PET-MAD-S 1.6 (machine-learned potential) predicts that CdGePAs [R3m] has an atomic volume of 25 A^3/atom.
MACE-MPA-0 (machine-learned potential) predicts that Li2TaNbO6 [R-3] (-1.5% biaxial strain in the (0001) plane) (remark: without LO-TO splitting) has a maximum zone-center phonon frequency (no LO-TO splitting) of 891 cm⁻¹.
PBEsol gives ordered Na0.5Li0.5Cl [P4/mmm] a lowest optical-branch frequency at the BZ center (negative for an imaginary mode) of 42.46 cm⁻¹, a one-third of the trace of the high-frequency dielectric tensor of 2.764, a static refractive index n(0) averaged over directions of 1.663 and an extraordinary minus ordinary refractive index of 0.000.
PW91 predicts that BaCaHfTiO6 [I-4] has an average electron effective mass of 1.84 mₑ.
PBEsol gives TaSi [Cmmm] a K_0 of 193 GPa.
GFN1-xTB (tight binding) predicts that SiGe [P63/mmc] has a K_0 of 105 GPa.
PET-OMat-S (machine-learned potential) predicts that ordered Sn0.125Ge0.125Si0.75 [Cm] (Cm order with 67% unlike pairs) has a formation enthalpy of 0.1 eV/atom.
MS2 gives NaGeN [P63mc] a calculated minimum vertical band gap of 2.016 eV.
PBEsol gives an atomically thin sheet of tungsten disulfide a formation enthalpy of -0.7 eV/atom.
PBE predicts that LaNi2B [P6222] has a formation enthalpy of -0.4 eV/atom.
PBE predicts that Pb2NbSnO6 [P4/mmm] has an atomic volume of 14 A^3/atom.
SevenNet-l3i5+D3(BJ) (machine-learned potential) predicts that ordered Mg0.25Zn0.75Te [P3m1] has an atomic volume of 30 A^3/atom.
r²SCAN+D3(BJ) gives AuP2SbSe6 [C2] (on the lattice of AgP2SbSe6) (remark: doubtful) a harmonic mean of the directional hole effective masses of 0.595 mₑ.
PBE+D3(BJ) gives HfSSe [C2/m] (+2.4% shear strain between [010] and [100]) a harmonic mean of the directional hole effective masses of 0.287 mₑ, an energy difference ΔE with respect to the unstrained lattice of 0.711 meV per atom and a shearing stress (τ) of 0.431 GPa.
optB88-vdW gives ordered CdSe0.5Te0.5 [P-4m2] an atomic volume of 33 A^3/atom.
PBEsol predicts that silicon carbide [P63mc] (+0.5% biaxial strain in the (0001) plane) has an a-axis lattice constant of 3.096 Å, a lattice parameter c of 40.27 Å, a theoretical density of 3.188 g/cc, an average nearest-neighbor distance of 1.892 Å, a shortest center-to-vertex distance in the Si coordination polyhedron of 1.890 Å and a d_max from Si to its first coordination shell of 1.896 Å. Measurements on unstrained SiC (phase not stated) find a density of 3200 kg/m³ (filament).